Calculated properties

Within r2SCAN, RhPt3O5 (P4_2/m) (remark: the magnetic order is undecided) is found to have a largest atomic moment of 0.81 μB, a magnetisation of 0.00 T, a size of the spin polarisation at Fermi level of 0.00 % and a lead of parallel spins over the best other order of -3 meV per magnetic atom.
Mn4Cu3Li5O12 (C2/m) was studied in r2SCAN+U, where its largest atomic moment equals 2.66 μB, its magnetisation equals 0.00 T and its lead of parallel spins over the best other order equals -1 meV per magnetic atom.
Within HSE06+D3, Fe2(S2)(SO4)2·22H2O (P-1) (remark: the magnetic order is undecided) is found to have a largest atomic moment of 3.89 μB and a magnetisation of 0.00 T.
TiCuBaTe3 (Cmcm) was studied in PBEsol, where its largest atomic moment equals 0.85 μB, its magnetisation equals 0.07 T, its size of the spin polarisation at Fermi level equals 95 % and its lead of parallel spins over the best other order equals 4 meV per magnetic atom.
Within r2SCAN, MnGeO3 (manganese metagermanate) (R3c) is found to have a largest atomic moment of 4.10 μB, a magnetisation of 0.00 T and a lead of parallel spins over the best other order of -20 meV per magnetic atom. In experiments on MnGeO3 (orthorhombic, Pbca), the ordered moment is 4.37 μB (for Mn, 1.1 K, Mn I site).
Nb5Ti2ScS12 (P321) was studied in r2SCAN, where its largest atomic moment equals 0.47 μB, its magnetisation equals 0.00 T, its size of the spin polarisation at Fermi level equals 0.00 % and its lead of parallel spins over the best other order equals -15 meV per magnetic atom.
Within r2SCAN+rVV10, MoBiO3 (P2_1/c) is found to have a largest atomic moment of 0.35 μB, a magnetisation of 0.00 T, a size of the spin polarisation at Fermi level of 0.00 % and a lead of parallel spins over the best other order of -5 meV per magnetic atom.
Within r2SCAN, BaV2As2 (I4/mmm) is found to have a largest atomic moment of 1.55 μB, a magnetisation of 0.00 T, a size of the spin polarisation at Fermi level of 0.00 % and a lead of parallel spins over the best other order of -112.3 meV per magnetic atom.